Calculated properties

According to MACE-MPA-0+D3(BJ) (machine-learned potential), Ti2SrSnO6 in Fm-3m has a G_VRH of 102.1 GPa, a VRH-averaged elastic modulus E of 260.4 GPa, a C11 of 333.2 GPa, a C12 of 122.7 GPa, a C44 of 100.1 GPa and a Hill-averaged Poisson ratio of 0.275.
At the PBE0@PBE level, trigonal Ge2Sb2Te5 (+1% [1-100] uniaxial strain) shows a calculated Eg^dir of 0.984 eV. When unstrained Ge2Sb2Te5 (hexagonal, P-3m1) is measured, the optical gap is 0.5 eV.
At the DFT (PBEsol) level, Ga2AsBi in P-4m2 shows a density ρ of 6.520 g/cc, an average nearest-neighbour interatomic distance of 2.556 angstrom, a lattice parameter a of 4.232 angstrom, a unit-cell edge length c of 6.020 angstrom and a mean distance d_avg of the 4 nearest atoms from the Bi site of 2.686 angstrom.
According to PET-OMat-S (machine-learned potential), CrWSn2S8 in Pmm2 (remark: doubtful: the cells may differ in a second way, such as a distortion that only some of them made, so their differences needn't come from the stated change) has an atomic volume of 21.2 Å^3/atom.